Computed values

## rhombohedral ordered Hf0.5Zr0.5Mo2N3 (R3), -0.8% (0001) biaxial strain
PET-OMat-S (machine-learned potential) results
E(ε) − E(0): 1.947 meV per atom
mean in-plane normal stress in the tension-positive convention: -3.689 GPa

## trigonal LaY2LuO6 (P3m1)
MACE-MPA-0 (machine-learned potential) results
remark: without LO-TO splitting
highest Γ-point phonon frequency: 555 cm-1

## Cs2O6IBr (Cm), -3% biaxial strain in the (001) plane
PBEsol results
maximum distance from O to its first-shell neighbors: 1.837 Å
lattice strain perpendicular to the (001) planes: 3.303 %

## monoclinic CaVAsO6 (Cm), -0.5% (001) biaxial strain
LDA results
remark: doubtful
hole effective mass (harmonic mean over directions): 5.912 m0

## hexagonal ordered In0.5Ga0.5S (P63mc)
GW (G₀W₀@PBE) results
calculated E_gap: 1.87 eV

## tetragonal W2ReO9 (P4/mmm)
PET-OMat-S (machine-learned potential) results
remark: without LO-TO splitting
highest Γ-point phonon frequency: 907 cm-1

## trigonal Pb3C2Ge (P3m1), pressure: 1 GPa
WC results
density of states N(E) averaged over approximately EF ± 0.4 eV: 0.240 states/eV per atom

## CuIn2Sn2 (I4/mmm)
PET-OMAD-S (machine-learned potential) results
C44: 5.28 GPa

## orthorhombic Pb3STe2 (Cmmm)
PET-OMat-S (machine-learned potential) results
ΔHf: -0.41 eV/atom

## LiLaHfZrO6 (I-4)
LDA results
remark: doubtful: it includes the strain energy of another functional's geometry
ΔHf: -3.52 eV/atom

## hexagonal LuGaO3 (P63/mmc), -2.4% (11-20) biaxial strain
PBE results
cell length a: 3.419 Å
lattice parameter c: 11.44 Å
mass per unit volume: 8.197 g/cm^3
average nearest-neighbor distance ⟨dNN⟩: 1.974 Å
minimum distance from Lu to its nearest neighbors: 2.196 Å
maximum distance from Lu to its first-shell neighbors: 2.230 Å
experimental value: unstrained LuGaO3 (phase not stated): density 8.8 g/cm³

## orthorhombic Mo5Ag2 (Fmmm), -0.75% (001) biaxial strain
PET-OMat-S (machine-learned potential) results
E(ε) − E(0): 2.031 meV per atom
mean in-plane normal stress in the tension-positive convention: -2.722 GPa

## monoclinic ordered Ga1.5Al0.5BN3 (Cm), pressure: 2.5 GPa
r2SCAN+D3(BJ) results
remark: doubtful
hole effective mass (harmonic mean over directions): 0.736 m0

## monoclinic ScTaO4 (P21/c)
HSE06 results
calculated Eg (direct): 4.131 eV

## Cu3Au-type MnZn3
LDA results
remark: not the ground state
total magnetic moment per atom: 0.42 Bohr magnetons per atom

## monoclinic Sc2AlN3 (C2/m)
PET-MAD-S 1.6 (machine-learned potential) results
Hill shear modulus: 169.5 GPa
Hill Young's modulus EH: 399.4 GPa

## rhombohedral PbMgSeTe (R3m), lattice parameters set to PbCdSeTe values
HSE06 results
calculated E_gap: 0.95 eV

## cubic RuNiAgAl (F-43m)
PBEsol results
average volume per atom: 13.6 Å^3/atom

## tetragonal ordered Ti3Ga0.5Al0.5C (P4/mmm)
PBEsol results
average volume per atom: 14.1 Å^3/atom

## Mg2ZnCl6 (C2/m), -2% biaxial strain in the (001) plane
MACE-MPA-0+D3(BJ) (machine-learned potential) results
average volume per atom: 21.1 Å^3/atom

## AlB3N2P2 (P3m1)
PBE+D3(BJ) results
mass per unit volume: 2.918 g/cm^3
average nearest-neighbor distance ⟨dNN⟩: 1.843 Å
cell length a: 2.605 Å
lattice parameter c: 14.47 Å
⟨dNN⟩ (Al site, 6-fold coordination): 2.605 Å

## W3Mo (R-3m), +2% biaxial strain in the (0001) plane, other dimensions held
optB88-vdW results
density of states N(E) averaged over approximately EF ± 0.2 eV: 0.525 states/eV per atom
Fermi-surface average of vF: 7.442 10⁵ m/s

## tetragonal Ni5B (I4/mmm), lattice parameters set to Pd5B values
PBE results
total magnetic moment per atom: 0.28 Bohr magnetons per atom

## orthorhombic V2B3 (Cmcm), +1.5% shear, axes [001] and [010]
PBE results
density of states N(E) averaged over approximately EF ± 0.2 eV: 0.405 states/eV per atom
E(ε) − E(0): 1.463 meV per atom
shear stress τ: 3.750 GPa

## monoclinic Be3Zn3S4Se2 (Cm), ε_[001] = +1%, uniaxial
PBE results
average volume per atom: 18.3 Å^3/atom

## monoclinic CoPd2NiGe4 (Pm), -1% (001) biaxial strain
PBEsol results
cell length a: 5.504 Å
lattice parameter b: 3.389 Å
lattice parameter c: 6.128 Å
mass per unit volume: 9.020 g/cm^3
average nearest-neighbor distance ⟨dNN⟩: 2.390 Å
minimum distance from Co to its nearest neighbors: 2.381 Å

## orthorhombic MnFe2Pt4Ni5 (Pmmm), ε_[100] = -2%, uniaxial
SevenNet-l3i5 (machine-learned potential) results
E(ε) − E(0): 2.141 meV per atom
axial stress under uniaxial loading (tensile positive): -2.556 GPa

## orthorhombic FeNiCdZn (Pmm2), +1.2% (001) biaxial strain
PBE results
maximum distance from Ni to its first-shell neighbors: 2.918 Å
lattice strain perpendicular to the (001) planes: -1.334 %

## tetragonal Mg2ZnO3 (I4/mmm)
GW (G₀W₀@PBEsol) results
calculated Eg (direct): 5.343 eV

## hexagonal TaGaP (P-62m)
LDA results
density of states N(E) averaged over approximately EF ± 0.2 eV: 0.463 states/eV per atom

## cubic HfSTe (F-43m)
HSE06 results
calculated Eg (direct): 0.311 eV

## trigonal AgCuAl (P3m1)
PET-OMat-S (machine-learned potential) results
Hill shear modulus: 32.13 GPa
Hill Young's modulus EH: 87.67 GPa
C11: 146.3 GPa
C12: 91.44 GPa
C13: 76.30 GPa
C33: 189.3 GPa